Simulation summary

Crystal, Symmetry, System, Method, Remark, Result
SiH4 on Si-terminated tetragonal MoSi2(112) with 2.4 (CH3)3CN nm⁻² preadsorbed, -, surface cell area 1.65 nm², r2SCAN+rVV10//rev-vdW-DF2, the same calculation in rev-vdW-DF2 missed its lab check on clean surfaces, "adsorption energy, with more negative values meaning stronger binding -0.26 eV"
In_Hf near the a-HfO2/a-In3GaZn2O8 interface, -, "distance to interface 2 = 0.7 Å, in a-HfO2, O coordination number 8", r2SCAN, one site in one model; a metastable level in HSE06; the glass itself may hold the carrier; the same calculation in HSE06 missed its lab check, thermodynamic charge-state transition energy (0/-1) measured from the valence band top of amorphous In3GaZn2O8 0.27 eV
amorphous In-Ga-Zn-O (In:Ga:Zn = 3:1:1), -, "H atom (of a hydroxyl; nearest O at 0.982 and 1.91 Å; its O has Ga at 1.93 Å (which has 5 O), Ga at 2.11 Å (6 O), In at 2.62 Å (6 O)) at interstitial H (charge +1; as a hydroxyl; nearest metals Ga at 2.4 Å, In at 2.6 Å, Ga at 2.6 Å, In at 2.9 Å and In at 2.9 Å)", LAK on r2SCAN geometries, "such values missed their lab check, which had only other elements; a learned potential made the glass", ²H quadrupole coupling constant C_Q 0.241 MHz; electric field gradient asymmetry parameter 0.04
m-hafnium oxide, -, "La_Hf–W_Hf, charge -2, spin 3/2, about C1 symmetry, nucleus: O with 3 Hf at 2.03 to 2.13 Å, 2.86 Å from the atom with the most spin", PBEsol on HSE06 geometries, -, ¹⁷O A_iso -7.35 MHz; uniaxial hyperfine constant b of the oxygen-17 nucleus (A∥ = a + 2b) -1.31 MHz; ¹⁷O quadrupole coupling constant 2.02 MHz; Voronoi atomic spin population ρ 0.042 electrons
reaction Rh(cod)(Cp)* + O* → Rh(Cp)* + cyclo[CH(O)CH2CH2CHCHCH2CH2CH]* on Rh(100), -, "cod: 1,5-cyclooctadiene", harmonic transition-state theory on r2SCAN+rVV10//rev-vdW-DF2, "the same calculation in rev-vdW-DF2 missed its lab check on barriers; the path may rise further; the barrier may be too low, as DFT didn't follow the whole path; only an estimate, as no saddle converged", "common logarithm of the rate constant of the forward reaction in s⁻¹ per site, at 200 °C and unit coverages -11.7; common logarithm of the rate constant of the forward reaction in s⁻¹ per site, at 300 °C and unit coverages -7.3; common logarithm of the rate constant of the forward reaction in s⁻¹ per site, at 400 °C and unit coverages -4.2; log10(k_rev/s⁻¹) at 300 °C, per site at unit coverages -20.4"
cyclo[C(CH2CH2)CHCHCHCH]* → cyclo[C(CHCH2)CHCHCHCH]* + H* on Al/Ru-terminated RuAl(110), -, -, rev-vdW-DF2, this method missed its lab check, activation energy from the adsorbed reactant 0.23 eV
"Si(110), with one H on each top Si atom", -, "etch step (*Si)(*SiH)2SiH + NF2(g) → (*Si)(*SiH)2Si• + NHF2(g) (NF2• taking H), 1.25 nm² cell", r2SCAN+rVV10, -, "Δμ⊥ per cell (initial surface → TS, outward positive) -0.21 e Å; partial atomic charge (Hirshfeld) of the reacting Si in the transition structure 0.04 e; partial atomic charge (Hirshfeld) of the reacting H in the transition structure -0.03 e; partial atomic charge (Hirshfeld) of the reacting N in the transition structure 0.10 e; change in outward dipole moment per cell after the reaction step and removal of any gaseous product, relative to the surface before the step -0.01 e Å"
α-alumina, #167, "Ga_Al–O_i, charge -1, spin 1/2, about C1 symmetry, nucleus: Ga with 6 O at 1.90 to 2.15 Å, part of the defect, 4.08 Å from the atom with the most spin", PBEsol on HSE06 geometries, this charge is never the stable one, ⁶⁹Ga quadrupole coupling constant 22.5 MHz; Voronoi atomic spin population ρ 0.007 electrons
amorphous ternary oxide containing indium and gallium in a mole ratio of 1 to 2, -, "Ga atom (with a share of the trapped electrons; neighbours O at 1.88, 1.99, 2.03 and 2.08 Å; nearest metal In at 2.74 Å; 1.72 Å from the defect) at an O vacancy (charge 0; the missing O was bonded to 1 In and 2 Ga; nearest metals In at 1.6 Å, Ga at 1.7 Å, Ga at 2.4 Å, Ga at 3.2 Å and Ga at 3.7 Å)", r2SCAN, a learned potential made the glass, Δns in the atomic sphere relative to the same atom without the defect 0.09
GaAlAs2 (P-4m2) with a substitutional Be concentration of 3.4×10²⁰/cm³ (3.12% of Ga lattice sites), -, "atomically ordered alloy, neutral dopants on a regular lattice, r2SCAN cell of the dopant-free crystal, SOC off", TASK on r2SCAN geometries, the same calculation in HSE06 missed its lab check, m*_opt along c (rigid-band model of the undoped host at the same hole density) 0.460 m_0; optical effective mass perpendicular to the c axis of the undoped host in the rigid-band approximation at the same hole concentration 0.466 m_0
MgO(111) bearing 13.1 bridging OH per nm², -, "band of the C-H stretch of CH3 bonded to N (the 3rd highest in wavenumber of 3 such; 6 modes per cell) at the reacting site after the step O-H* + Hf(NMe2)4 → O-Hf(NMe2)3* + HNMe2, cell area 0.9 nm²", PBEsol, not checked against measurements; the product may have lower forms, IR intensity per cell with the field normal to the surface 9.9 km/mol
ordered Ge0.25Si0.75, #115, "Ni_Si defect, chemically ordered alloy, 1c position with a first shell of 4 Si at a mean radius of 2.36 Å", DD-RSH-CAM, may be too deep; less sure for a partly filled d or f shell; a charge may not be stable; this method missed its lab check, trap depth Ec − Et (−/2−) 0.01 eV
reaction Ru(C6H6)(tmm)* → Ru(CH2C(CH)CH2)(C6H6)* + H* on Ru(0001) precovered with 7.5 CO per nm², -, "1.59 nm² cell, tmm: trimethylenemethane", harmonic transition-state theory on r2SCAN+rVV10//rev-vdW-DF2, "the same calculation in rev-vdW-DF2 missed its lab check on clean surfaces' barriers; may be too fast, as any rise to the separated fragments isn't counted", log10 of the rate constant of the forward reaction in s⁻¹ at 200 °C 10.1; log10 of the rate constant of the forward reaction in s⁻¹ at 300 °C 10.6; log10 of the rate constant of the forward reaction in s⁻¹ at 400 °C 11.0
clean Pt(111) surface, -, "Co atom (in C11H10Co2O5; bonded to 4 C, and to Pt of the surface) of the adsorbed product of the step CCTBA → CO* + C11H10Co2O5* (CCTBA dissociates at its Co-C bond), surface coverage 0.94 nm⁻²", RPBE ΔSCF on r2SCAN+rVV10 geometries, not checked against measurements; the program warned about the relaxation's electronic state; the product may have lower forms; less sure for a transition metal in a compound, "core-level Co 2p3/2 binding-energy shift (relative to Co bonded to 5 C and Co in gaseous CCTBA, after adding the adsorbate-free surface's work function) -2.05 eV"
polar orthorhombic (Pca21) Hf0.5Zr0.5O2 with Ge on 6.25% of the cation sites and Ce on 6.25% of the cation sites, -, "σ = 0, Hf14Zr14Ge2Ce2O64 SQS (one configuration), homogeneous P reversal through P4_2/nmc", PBEsol, not checked against measurements, E_reversed − E_initial (dopants fixed in place) -7.5 meV per formula unit; spontaneous polarization Ps (half the switched charge along c) 42.5 μC/cm²
amorphous ternary oxide containing gallium and zinc in a mole ratio of 1 to 2, -, "O atom (bonded to 1 Ga and 3 Zn at 1.85 to 2.31 Å), non-defective cell, melt-quench realization 3", r2SCAN with semicore states, such values missed their lab check; a learned potential made the glass, ¹⁷O quadrupolar coupling constant C_Q -3.64 MHz
two-step Ir-on-Ir(100) thermal ALD (pulse order [CpIr(CO)2] → N2H4), -, "doses: 10 Pa for 2 s then 100 Pa for 10 s, with 5 s purges", a mean-field microkinetic model on RPBE//rev-vdW-DF2 (worse than guessing on published processes), "this model missed its lab check; the precursor already loosens a ligand as it lands; the model has no sink for the precursor's carbon, so any that stays limits growth; near this end, the cycles swing, perhaps falsely, and their mean is taken", "lowest deposition temperature within the ALD window, scanned from 50 to 400 °C 350 °C"
copper, #225, "freestanding 1.14 nm thick membrane with (110) surface orientation, made, 9-atomic-layer slab, ordered F adsorption on the top side at a coverage of 5.5 × 10¹⁴ atoms/cm², conduction along [001] at 300 K", RPBE on rescaled r2SCAN geometries, not checked against measurements, G_ball/W (ΔEF = -0.2 eV) 10.1 G₀/nm; G_ball/W (ΔEF = -0.1 eV) 11.0 G₀/nm; G_ball/W (ΔEF = +0.1 eV) 10.7 G₀/nm; G_ball/W (ΔEF = +0.2 eV) 11.2 G₀/nm
reaction of adsorbed NH3 with adsorbed Br to form adsorbed NH2 and HBr on the Si-terminated (210) surface of HfSi (lattice constants b < c < a), -, -, RPBE//rev-vdW-DF2, not checked against measurements, ΔE_rxn (species adsorbed separately) 1.91 eV
wurtzite GaN, P63mc, "In on Ga's site next to Mn on Ga's site, charge +2, spin 1, about C1 symmetry, nucleus: Ga with 4 N at 1.92 to 2.04 Å, 3.24 Å from the atom with the most spin, mean of 2 alike", DD-PBE0 on HSE06 geometries, the isotropic part lacks core polarization, ⁶⁹Ga isotropic hyperfine coupling 24.5 MHz; ⁶⁹Ga anisotropic hyperfine parameter b (A∥ = a + 2b) 2.01 MHz
silver, #225, "vacancy-assisted Cu migration, substitutional on the Ag site, paired with V_Ag", PBEsol on r2SCAN geometries, not checked against measurements, "Em (3D) 0.71 eV; highest saddle-point energy for solute jumps, relative to the most stable solute–vacancy pair 0.71 eV; solute–vacancy binding energy (positive = attractive) 0.01 eV"
Ge(100)-(2×1) passivated with one Br per dimer atom (two per dimer), -, "etch step (*Ge)2GeBr2 + Br(g) → (*Ge)GeBr3 + *Ge• (Br• breaking the Ge-Ge back bond; once the site has reacted with 1 Br2), 1.28 nm² surface cell", r2SCAN+rVV10, includes the strain of a crowded layer; one ligand starts as a bridge to another atom; without the halogen atom's spin-orbit coupling, zero-point energy correction to the pre-reaction adsorption energy 0.01 eV
hexagonal lanthanum oxide, #164, "Si_La–H_i, charge -2, C1 symmetry, local vibrational mode: the 3rd highest of 5", r2SCAN, the structure may be metastable in r2SCAN, "KE(defect H)/KE(mode) 0.87; modal KE fraction (O neighbour, 1.71 Å from defect Si) 0.03; inclination to the c axis of the motion of the hydrogen atom in the defect 20 deg"
NH2* + O* → NH* + OH* on Si/Ti-terminated C54-type TiSi2(131) (a < b < c setting), -, -, harmonic transition-state theory on RPBE//rev-vdW-DF2, a much lower path may exist, "common logarithm of the rate constant of the forward reaction in s⁻¹ per site, at 200 °C and unit coverages -0.6; common logarithm of the rate constant of the forward reaction in s⁻¹ per site, at 300 °C and unit coverages 1.8; common logarithm of the rate constant of the forward reaction in s⁻¹ per site, at 400 °C and unit coverages 3.5; log10(k_rev/s⁻¹) at 300 °C, per site at unit coverages 1.2"
wurtzite AlN, P63mc, "Pd on Al's site, net spin 2 μB at charge +1 and 3 μB at charge 0", DD-r2SCAN, such values missed their lab check, "relaxation energy in charge state +1, from the equilibrium geometry of charge state 0 0.64 eV; electron–phonon coupling strength (Huang–Rhys factor) in charge state +1, from the geometry of charge state 0 14; effective harmonic phonon energy of the q = +1 potential energy curve in the +1/0 configuration coordinate diagram 37 meV; relaxation energy in charge state 0, from the equilibrium geometry of charge state +1 0.71 eV; electron–phonon coupling strength (Huang–Rhys factor) in charge state 0, from the geometry of charge state +1 15; effective harmonic phonon energy of the q = 0 potential energy curve in the +1/0 configuration coordinate diagram 38 meV"
amorphous ternary oxide containing indium and zinc in a mole ratio of 2 to 1, -, "O atom (bonded to 2 In and 2 Zn at 2.03 to 2.22 Å), non-defective cell, melt-quench realization 8", r2SCAN with semicore states, such values missed their lab check; a learned potential made the glass, ¹⁷O quadrupolar coupling constant C_Q -1.97 MHz
surface-hydroxylated anatase TiO2(001) (4.7 OH_t/nm²), -, "C atom (in C4H13N2OTi; bonded to 3 H and N; one of 4 alike) of the adsorbed product of the step O-Ti(NMe2)3* + H2O → O-Ti(NMe2)2(OH)* + HNMe2 (earlier: Ti(NMe2)4 binds at O-H and loses NMe2 as HNMe2), surface coverage 0.78 nm⁻²", r2SCAN ΔSCF on r2SCAN+rVV10 geometries, not checked against measurements; the real surface's full reconstruction is left out; the product may have lower forms, "carbon 1s core-level binding-energy shift relative to C bonded to 3 H and N in gaseous Ti[N(CH3)2]4, mean of 8 atoms of this kind -0.02 eV; initial-state part of the C 1s shift (relative to C bonded to 3 H and N in gaseous Ti(NMe2)4, a mean over 8 such atoms) 0.77 eV; final-state (screening) part of the C 1s shift (relative to C bonded to 3 H and N in gaseous Ti(NMe2)4, a mean over 8 such atoms) -0.79 eV"
gaseous HfCl3(OMe), -, name: trichloro(methoxo)hafnium, binary-encounter-Bethe (BEB) theory on G0W0 levels//ωB97X-D3(BJ), not checked against measurements, total electron impact ionisation cross-section at 12 eV 0.0857 Å²; total electron impact ionisation cross-section at 15 eV 2.37 Å²; total electron impact ionisation cross-section at 20 eV 6.81 Å²; total electron impact ionisation cross-section at 30 eV 12.8 Å²; total electron impact ionisation cross-section at 50 eV 17.6 Å²; total electron impact ionisation cross-section at 70 eV 18.6 Å²
bare Mo(110), -, "surface Mo atom (bonded to 10 Mo, and to C of the adsorbate; 0.1 Å above the adsorbate-free surface's top heavy atom) beside intact adsorbed HCHO, coverage 0.89 per nm²", PBEsol ΔSCF on r2SCAN+rVV10 geometries, -, BE(Mo 3d5/2) relative to the Fermi edge with single-line experimental calibration 227.76 eV; binding energy offset of the molybdenum 3d5/2 photoemission peak from the substrate's own peak -0.14 eV
clean GaAs(110) surface after uptake of 17.7 F atoms/nm², -, "reaction 1/2 F2(g) → F(surface), 1.35 nm² surface cell", r2SCAN+rVV10, "this method missed its lab check on metals; a rebuilt layer, which a real surface needn't reach", "average ΔE of reaction over the coverage range from zero to the present coverage -3.44 eV; incremental reaction energy, averaged from 13.3 per nm² up to this coverage -3.15 eV"
amorphous ternary oxide containing gallium and zinc in a mole ratio of 2 to 1, -, "Ga atom (bonded to 4 O; 3.31 Å from the defect) at an O vacancy (charge 0; the missing O was bonded to 2 Ga and 1 Zn; nearest metals Ga at 1.5 Å, Ga at 1.6 Å, Zn at 3.3 Å, Ga at 3.3 Å and Ga at 3.5 Å)", r2SCAN, not checked against measurements; a learned potential made the glass; with the core hole its sign may differ, "Ga 1s binding energy shift without final-state effects, relative to the Ga average in the defect-free film -0.47 eV; initial-state chemical shift of the Ga 1s XPS binding energy from the same atom's defect-free value -0.07 eV"
beta-gallium oxide, -, "P_Ga defect, tetrahedrally coordinated Ga site, charge state +2", PBEsol (partly with r2SCAN force constants) + T-matrix, not checked against measurements; the defect's scattering is probably a little low; a charged defect's resonance can depend on the cell's size, "f_res,min from the phonon scattering phase shifts, sharp or broad resonance 3.6 THz"